Computed values

[r2SCAN+U] Na4CoO4 (space group P-1): electrons per atom (filled shells, Co 3d) = 6.7, band centre from the valence band top (filled shells, Co 3d) = -4.94 eV, electrons per atom (filled shells, O 2p) = 5.2, band centre from the valence band top (filled shells, O 2p) = -1.70 eV
[r2SCAN+rVV10] C4H6CuO6 (space group P21/c): hole mass (along b) = 8.5 m_e, hole mass (at 4° from c) = 14 m_e, hole mass (at 4° from the normal to the bc plane) = 45 m_e
[r²SCAN] copper gold aluminum selenide (Cu2AuAlSe4) (space group I-42m) (remark: metallic, and in good metals electrons carry most of the heat): bulk over shear modulus = 6.86, longitudinal sound speed = 3.70 km/s, transverse sound speed = 1.29 km/s, mean sound speed = 1.47 km/s, Debye temperature = 156 K, minimum lattice thermal conductivity = 0.44 W/(m K)
[r²SCAN] Tb(SeO3)Cl (space group Pnma): elastic constant (C11) = 36.5 GPa, elastic constant (C12) = 11.8 GPa, elastic constant (C13) = 38.5 GPa, elastic constant (C22) = 170 GPa, elastic constant (C23) = 26.6 GPa, elastic constant (C33) = 115 GPa
[r2SCAN+U] Sr5Cr3O12F (space group P21): effective density of valence states at 300 K = 1.5e+21 per cm³, distance to the next valence band of its spin = 0.00 eV, distance to the valence top of the other spin = 2.37 eV
[r²SCAN] Sr-Pd-Au-In compound Sr2PdAuIn4 (space group Amm2): field gradient Vzz (Pd) = 4.68 ×10²¹ V/m², field gradient's asymmetry (Pd) = 0.41, quadrupole coupling size (Pd) = 74.6 MHz, highest NQR line (Pd) = 21.7 MHz
[r2SCAN+rVV10 shifted to the HSE06 gap] barium manganese selenide (BaMnSe2) (space group P21/c): refractive index at 589 nm (at 27° from a) = 2.33, refractive index at 589 nm (along b) = 2.38, refractive index at 589 nm (at 35° from c) = 2.43
[r2SCAN+U] lithium cobalt oxide (Li4CoO4) (space group P-1): electrons per atom (filled shells, Co 3d) = 6.7, band centre from the valence band top (filled shells, Co 3d) = -5.11 eV, electrons per atom (filled shells, O 2p) = 5.2, band centre from the valence band top (filled shells, O 2p) = -2.03 eV